a bilayer of α-In2Se3-type Al2Se3 (fourfold side down) sliding from AbBcA BcCaB to AbBcA CaAbC stacking, sites lettered from the bottom, anions in capitals; r²SCAN+rVV10 (remark: not checked against measurements); absolute value of the vacuum potential step across an isolated α-In2Se3-type Al2Se3 layer held at this lattice: 1.949 V